Computed values

Q: What does a calculation of effective masses (r2SCAN on HSE06's structure, without spin-orbit coupling) give for BeZn₂Se₂Br₂ (No. 115) (remark: or more)?
A: The m_h* along the heaviest direction is 50 m₀.

Task: estimate the r2SCAN+D4 result for Ge2SeS (P21/m).
Answer: m_h* along the heaviest direction 1.76 m₀, energy separation between the highest and second-highest valence bands at the VBM k-point 1.01 eV, closest approach in energy of the top valence band to the next lower band around the VBM 0.63 eV and absolute VBM offset between spin channels 0.00 eV

Q: What does r²SCAN give for PbSr₃O₄ (No. 217)?
A: The m_h* along the heaviest direction is 0.30 m₀, the energy separation between the highest and second-highest valence bands at the VBM k-point is 1.62 eV, the closest approach in energy of the top valence band to the next lower band around the VBM is 1.47 eV and the absolute VBM offset between spin channels is 0.00 eV.

Task: estimate the a calculation of effective masses (r2SCAN on HSE06's structure, without spin-orbit coupling) result for GaLi₂GeO₃N (No. 4) (remark: or more).
Answer: m_h* along the heaviest direction 50 m₀

Q: What does r²SCAN give for TiPbRa₂O₆ (No. 99) (remark: or more)?
A: The m_h* along the heaviest direction is 50 m₀.